Computed values

Sr4MgZnB4O12 [C2/m] | RPBE (remark: doubtful: it includes the strain energy of another functional's geometry) | mixing energy relative to Sr₂MgB₂O₆ and Sr₂ZnB₂O₆ in the C2/m structure: 1.593 meV/atom